First-principles data

We ran vdW-DF-cx on a freestanding sheet of monoclinic PtVSe2Te2 (Cm) (1L) and found that its magnetic moment is 0.14 μB per atom.
When the (001) fcc Ni surface (film 8.7 angstroms in thickness) is calculated with PBEsol, the magnetic moment is 0.66 μB per atom.